DFT results

At the HSE06 level, Si replacing B in c-BN (charge 0, spin 1/2, about C3v symmetry, nucleus: N with 4 B at 1.57 Å, 2.99 Å from the atom with the most spin, mean of 3 alike) (remark: this charge is never the stable one; the cell is far too small for this state) shows an isotropic hyperfine parameter A_iso of ¹⁴N of 18.0 MHz, a dipolar hyperfine coupling T of ¹⁴N (A∥ = A_iso + 2T) of 0.03 MHz, a ¹⁴N nuclear quadrupole coupling constant of 0.23 MHz, a η of 0.19, a spin density integrated over the atom's Voronoi cell of 0.005 electrons and a PAW-sphere s spin population of the atom of 0.005 electrons.
According to r2SCAN on HSE06 geometries, Li on Al's site next to interstitial H in wurtzite AlN (P63mc) (charge 0, spin 1/2, about Cs symmetry, nucleus: N with 3 Al at 1.89 to 1.93 Å and 1 Li at 2.10 Å, with the most spin) (remark: in a test radical the isotropic part was over 25% off the all-electron value) has an isotropic hyperfine parameter A_iso of ¹⁴N of 39.3 MHz and a dipolar hyperfine coupling T of ¹⁴N (A∥ = A_iso + 2T) of 32.7 MHz.
According to DD-PBE0 on HSE06 geometries, a defect pair of Ca replacing Ga and Mg replacing Ga in GaN (charge 0, spin 1, about C1 symmetry, nucleus: N with 3 Ga at 1.95 to 1.99 Å and 1 Ca at 2.27 Å, 3.85 Å from the atom with the most spin) has an isotropic hyperfine parameter A_iso of ¹⁴N of 11.9 MHz, a dipolar hyperfine coupling T of ¹⁴N (A∥ = A_iso + 2T) of 16.4 MHz, a ¹⁴N nuclear quadrupole coupling constant of 3.43 MHz and a spin density integrated over the atom's Voronoi cell of 0.690 electrons.